First-principles data

CaMgSi2O6 (amorphous), one N2 molecule by r²SCAN on r²SCAN+rVV10 geometries (remark: not checked against measurements; a learned potential made the glass; in some cells a lower path may be missing) => permeation energy barrier ΔE_perm (top of the easiest pathway through the glass, with the free gas as zero), median value for 5 cells 2.22 eV, median Ea for diffusion (highest transition state on the easiest route through the glass vs. the most stable site, n = 5 cells) 2.05 eV
amorphous Ga-Zn-O with Ga:Zn = 5:1, Ga atom (bonded to 4 O; to 5 O without the defect; 1.93 Å from the defect) at an O vacancy (charge +2; the missing O was bonded to 3 Ga; nearest metals Ga at 1.8 Å, Ga at 1.9 Å, Ga at 2.6 Å, Ga at 3.2 Å and Ga at 3.3 Å) by DFT (r2SCAN) (remark: not checked against measurements; a learned potential made the glass; includes a lasting rearrangement of the glass; without the cell's charged background, about 0.2 eV higher per unit of positive charge; with the core hole its sign may differ) => Ga 1s BE shift (initial state only) vs. mean Ga BE of the defect-free film 0.21 eV, defect-induced initial-state shift in the Ga 1s binding energy of the same atom 0.18 eV
SiH3* on Si-terminated C54-TiSi2(111) with 10.3 preadsorbed CH3* per nm², periodic surface cell of 1.36 square nanometres by rev-vdW-DF2 (remark: the surface itself rearranges; the layer has a lower arrangement that the search missed; may include a further rebuilding of the surface) => net charge of the adsorbed species by Bader analysis -0.32 e, work function shift upon adsorption 0.14 eV, top harmonic vibrational frequency of the adsorbed species 2161 1/cm
a shorted capacitor of polar (Pca21) HfO2 (111) between Co(0001) electrodes, 6 cation planes thick, hcp Co strained to fit the film, abrupt single-domain model, polarization counted from cubic fluorite, at the interface that the polarization points away from by r²SCAN+rVV10 (remark: not checked against measurements; an electrode reconstructed) => areal density of O(film)–Co(electrode) contacts 13.4 per nm², d_min(O_film–Co_electrode) 1.97 Å, average O(film)–Co(electrode) bond length 2.09 Å, areal density of Hf(film)–Co(electrode) contacts 29.0 per nm², d_min(Hf_film–Co_electrode) 2.91 Å, average Hf(film)–Co(electrode) bond length 3.18 Å
diffusion of the pair of substitutional Ge and a vacancy on Ni sites along the Σ5 (310)[001] symmetric tilt grain boundary in CsCl-type NiAl by RPBE (remark: not checked against measurements; a path might leave an antisite behind; a lower path may exist) => migration barrier along [1-30] 3.69 eV, excess migration barrier over bulk for the easiest direction -1.40 eV, migration barrier in the easiest direction minus the bulk's, plus the segregation energy -3.13 eV
silicon [Fd-3m], ordered alloy with nitrogen at a site fraction x = 1/16 on the silicon sublattice, neutral Si15N supercell, space group R3m, uniaxial tension along [111], all other stress components relaxed by DFT (r2SCAN) (remark: run without spin, though a magnetic state lies lower at the highest stress; the cell distorts with no load, and only one orientation of that was followed) => Cauchy stress at 1% tensile strain 1.53 GPa, Cauchy stress at 2.5% tensile strain 3.75 GPa, Cauchy stress at 5% tensile strain 7.28 GPa, Cauchy stress at 7.5% tensile strain 10.5 GPa, Cauchy stress at 10% tensile strain 13.3 GPa, Cauchy stress at 12.5% tensile strain 15.6 GPa
one nitrogen atom introduced into the amorphous MoN structure, one supercell, lowest-energy site, neighbors Mo 2.08, Mo 2.10, Mo 2.10, Mo 2.19, Mo 2.26, Mo 2.34 Å by DFT (r2SCAN) (remark: a learned potential made the glass) => lowest of the three N vibrational frequencies with host atoms fixed 399 1/cm, second-highest of the three vibrational frequencies of N in the frozen host 469 1/cm, ν_max of the three N modes (host fixed) 640 1/cm
4H-silicon carbide, Os_Si, 4H, charge +2, S = 1, quasi-cubic Si site, approx. C_3v symmetry by r²SCAN on HSE06 geometries => total carbon spin population 0.53 electrons, total osmium spin population 1.10 electrons, total silicon spin population 0.38 electrons
a single Pd adatom at an A step (with a square microfacet) of Cu(111) by transition-state theory on PBEsol with r²SCAN+rVV10's prefactor (remark: the same calculation in r2SCAN+rVV10 missed its lab check on barriers) => hopping rate per path for step descent at 25 °C 0.010 s⁻¹, hopping rate per path for step descent at 100 °C 7.4 s⁻¹, hopping rate per path for step descent at 250 °C 14000 s⁻¹, hopping rate per path for step descent at 400 °C 890000 s⁻¹
zincblende indium arsenide, Ga_In, zero net charge by r²SCAN + T-matrix (remark: not checked against measurements; the host's gap nearly or wholly closes in this functional) => lowest phonon resonance frequency (sharp or broad resonance) in the scattering phase shifts 2.4 THz
clean AlN(10-10), Al atom (bonded to 2 C, and to N of the surface) of intact adsorbed AlEt3, adsorbate coverage of 1.08 per nm² by r²SCAN+rVV10 (remark: partly dissociated, with a bond stretched by over 18%; at best metastable, as a reacted form is lower) => smallest bonded Al–C distance 1.99 Å, length of the longest aluminum–carbon bond 2.00 Å, bond length between adsorbate Al and surface N 1.86 Å, z coordinate relative to the highest non-hydrogen atom of the slab without adsorbate 1.9 Å
surface reaction Mo(N(CH3)2)4(a) → Mo(CH3NCH2)(N(CH3)2)3(a) + H(a) on Mo(110) with a preadsorbed CO density of 9.1 nm⁻², periodic surface cell of 1.75 square nanometres by rev-vdW-DF2 (remark: this method missed its lab check on clean surfaces' barriers; any barrier to entering the layer is left out) => saddle-point energy with respect to the gaseous reactant -2.51 eV
gaseous CoCp(CO)(py), name: carbonyl(cyclopentadienyl)(pyridine)cobalt by r²SCAN-D4//ωB97X-D3(BJ) (remark: not checked against measurements; a ground state's spin is unsure) => VIE 5.94 eV, adiabatic ionization energy (AIE) 5.41 eV, E(neutral) − E(anion) with both at the neutral equilibrium geometry 0.59 eV, adiabatic electron affinity 0.95 eV
β-silicon nitride, nearest-neighbor C_Si–C_Si pair, N↑ − N↓ equivalent to 0 μB at q = 0 and 1 μB at q = -1, higher-lying local minimum at q = 0 by DD-r²SCAN (remark: one charge is never the lowest (negative U); the pair isn't bound at some charges; such barriers missed their lab check, and real ones can be far lower) => Marcus barrier for conduction-band electron capture by the 0 charge state 1.74 eV, classical thermal barrier for hole capture from the 1D configuration-coordinate model, starting charge state -1 1.55 eV, non-radiative hole-capture barrier by Marcus theory, starting from charge state -1 1.45 eV
reaction MeCpH* → (MeCp)* + H* on Al-terminated D023-ZrAl3(110), MeCpH: 1-methylcyclopentadiene by RPBE//rev-vdW-DF2 (remark: not checked against measurements) => ΔrE for separately adsorbed species -0.32 eV
alpha-alumina, nearest-neighbor C_Al–Y_Al pair, charge state +2, C1 symmetry by RPBE at r²SCAN's lattice => mean C–O distance (defect C to 3 O neighbours) 1.302 Å
Al3Y [P63/mmc], random distribution of aluminum vacancies, concentration 8% on the aluminum sublattice, 6.2 per 100 sites overall, frozen ions, orientationally averaged by r²SCAN + Kubo-Greenwood on PBEsol geometries => residual electrical resistivity 89.1 μΩ-cm, concentration-normalised residual resistivity of the defects 14 μΩ cm per % of sites
bixbyite-phase Y2O3(111) after hydroxylation, with 3.1 OH/nm² in bridging positions, C atom (in C5HF6O2; bonded to O and 2 C; one of 2 alike) of reacted hexafluoroacetylacetone (enol) (split into C5HF6O2 (on Y) and H (on O)), adsorbate coverage of 0.52 per nm² by r²SCAN ΔSCF on r²SCAN+rVV10 geometries (remark: not checked against measurements; other products may be lower; less sure, as electrons probably drifted into a level that the hole pulls down) => core-level C 1s binding-energy shift (relative to C bonded to O and 2 C in gaseous Hhfac, a mean over 2 such atoms) -2.56 eV, final-state (screening) part of the C 1s shift (relative to C bonded to O and 2 C in gaseous Hhfac, a mean over 2 such atoms) -1.41 eV
Al/Ru-terminated RuAl(110) with adsorbed CHC(O)CHCC by optB88-vdW//rev-vdW-DF2 (remark: the same calculation in rev-vdW-DF2 missed its lab check) => formation energy relative to CH4(g), H2O(g) and H2(g) 6.10 eV
rhombohedral perovskite lanthanum aluminate, Y_La, chemical potentials referenced to the elemental phases by rev-vdW-DF2 with HSE06 band edges (remark: not checked against measurements) => E_form (EF at midgap) 0.26 eV, equilibrium charge state for a mid-gap Fermi level 0.00 e
cubic indium phosphide [F-43m], nearest-neighbor Be_In–Sn_In pair, charge 0, Cs symmetry, local vibrational mode: the 4th highest of 6, in a phonon gap by DFT (r2SCAN) => kinetic energy fraction of the mode localized on a P neighbor at 2.28 Å from the defect Be 0.42, KE(defect Be)/KE(mode) 0.13, higher of the kinetic energy distribution (KED) fractions for the 2 phosphorus atoms 2.26 Å from the defect's beryllium 0.12, kinetic energy fraction of the mode localized on a P neighbor at 2.32 Å from the defect Be 0.06, lower of the kinetic energy distribution (KED) fractions for the 2 phosphorus atoms 2.26 Å from the defect's beryllium 0.03, kinetic energy fraction of the mode localized on a Sn atom near the defect 0.02
clean TiN(100), C atom (in C12H29N3Ta; bonded to 3 H and C; one of 7 alike) of the adsorbed product of the step Ta(NtBu)(NEt2)3 → Ta(NtBu)(NEt2)2* + NEt2*, adsorbate coverage of 0.86 per nm² by PBEsol ΔSCF on r²SCAN+rVV10 geometries (remark: its lab check passed, but had no case like this; the product may have lower forms; the hole is probably overscreened in this small cell) => C 1s core-level binding energy (CLBE, Fermi-level reference, aligned to one measured peak) 285.64 eV
gaseous RuO3F2, name: difluorotrioxoruthenium by binary-encounter-Bethe (BEB) theory on G0W0 levels//ωB97X-D3(BJ) (remark: not checked against measurements; spin-contaminated) => total electron impact ionisation cross-section at 15 eV 0.219 Å², total electron impact ionisation cross-section at 20 eV 1.94 Å², total electron impact ionisation cross-section at 30 eV 5.25 Å², total electron impact ionisation cross-section at 50 eV 8.78 Å², total electron impact ionisation cross-section at 70 eV 10.2 Å², total electron impact ionisation cross-section at 100 eV 10.8 Å²
hydroxylated hexagonal La2O3(0001), with 10.0 OH per nm², surface O atom (bonded to 2 La, and to Zr of the adsorbate; 0.2 Å below the adsorbate-free surface's top heavy atom; one of 2 alike) beside the adsorbed product of the step O-H* + O-Zr(NEtMe)3* → (O)2Zr(NEtMe)2* + HNEtMe (earlier: Zr(NEtMe)4 binds at O-H and loses NEtMe as HNEtMe), coverage 0.83 per nm² by HSE06 ΔSCF on r²SCAN+rVV10 geometries (remark: its lab check passed, but had no case like this; one of several forms of this termination; the surface is metastable, as it has a lower form; the product may have lower forms; a little less sure, as it converged slowly) => binding energy Eb of the oxygen 1s level with respect to the vacuum level of the surface without adsorbates (calibrated to one measured line) 532.38 eV
alpha-quartz SiO2 [P3221], Ge on Si's site next to interstitial Cu, charge +2, spin 1/2, about C1 symmetry, nucleus: O with 1 Si at 1.68 Å, 1 Ge at 1.78 Å and 1 Cu at 2.16 Å, 2.16 Å from the atom with the most spin by DD-PBE0 on HSE06 geometries (remark: the sign means little, as η is near 1) => electric quadrupole interaction constant eQV_zz/h of O-17 5.59 MHz
GaF3(01-12) slab at its fivefold-coordinated site, reaction Ga* + F* + iPrOH(g) → Ga(OiPr)* + HF(g) at a top Ga atom (originally bonded to 5 F), in-plane supercell area: 2.01 nm2 by HSE06-D3(BJ)//r²SCAN+rVV10 (remark: not checked against measurements) => reaction energy of ligand uptake -0.25 eV
tungsten carbide [P-6m2], WC-type, equibiaxial tensile strain in the (11-20) plane, relaxed along the plane normal by DFT (r2SCAN) (remark: past the first instability in r2SCAN) => average in-plane true stress at 12% biaxial strain 66.9 GPa, average in-plane true stress at 14% biaxial strain 69.0 GPa, average in-plane true stress at 16% biaxial strain 68.2 GPa, average in-plane true stress at 18% biaxial strain 50.9 GPa
Si-terminated ZrSi2(021) with one Si atom in the surface plane replaced by H, axes c < a < b, H sits at the side of the vacancy, whose formation is included by RPBE on rescaled rev-vdW-DF2 geometries (remark: the same calculation in rev-vdW-DF2 missed its lab check on pure metals) => E_f(H_Si) with μ_H = ½ E(H2, g) and μ_Si from bulk Si 0.02 eV, energy of segregation from the corresponding site 5.6 Å deep to this site (negative if favorable) -1.58 eV
amorphous In-Zn oxide (In:Zn = 1:2), O atom (bonded to 3 In and 1 Zn; 3.20 Å from the defect) at an O vacancy with one H 2.5 Å away (charge -1; as H on metal; the missing O was bonded to 1 In and 3 Zn; the metals nearest to the vacant site are In at 1.6 Å, Zn at 1.8 Å, Zn at 1.8 Å, Zn at 2.1 Å and In at 3.4 Å) by LAK on r²SCAN geometries (remark: such values missed their lab check; a learned potential made the glass; it may ionize in a larger cell; metals trap two of the electrons, and in HSE06 such forms are almost never as stable as charge +1) => ¹⁷O QCC (C_Q) 2.72 MHz
CF2C(OH)CHC(CF3)OH adsorbed on Al/Cu-terminated η2-CuAl(001) (axes b < c < a) by r²SCAN+rVV10//rev-vdW-DF2 (remark: the same calculation in rev-vdW-DF2 missed its lab check on binding energies) => free energy of adsorption with harmonic vibrational contributions at 200 °C and 10 Pa -1.02 eV, free energy of adsorption with harmonic vibrational contributions at 300 °C and 10 Pa -0.70 eV, free energy of adsorption with harmonic vibrational contributions at 400 °C and 10 Pa -0.37 eV
amorphous In-Zn-O with In:Zn = 2:1, O atom (bonded to 3 In and 1 Zn; 2.96 Å from the defect) at interstitial H (charge -1; as H on metal; nearest metals Zn at 1.6 Å, Zn at 2.4 Å, In at 2.7 Å, In at 3.3 Å and In at 3.4 Å) by HSE06 on r²SCAN geometries (remark: such values missed their lab check; a learned potential made the glass; usually not the lowest form at this charge) => ¹⁷O QCC (C_Q) 0.67 MHz
gas-phase dissociative ionization e⁻ + Nb(iPr)Cl4 → Nb(iPr)Cl3 + Cl⁺ + 2 e⁻ by ωB97M-V//ωB97X-D3(BJ) (remark: not checked against measurements) => Eth (thermochemical, 0 K) 16.01 eV